Simulation summary

clean Mo(110) surface, Mo atom (in C10H24MoN3; bonded to 3 N, and to 2 Mo of the surface) of reacted Mo(NtBu)2(NMe2)2 (split into C10H24MoN3 (on Mo) and C2H6N (on Mo)), surface concentration Γ = 0.65 nm⁻² / r2SCAN on r2SCAN+rVV10 geometries (remark: other products may be lower) / Bader charge on Mo in the ground state: 1.20 e / Bader charge on Mo in the core-hole state, including the charge of the hole: 0.80 e / screening electrons gained by the adsorbate with the core hole (Bader count, which overstates charge transfer): 1.15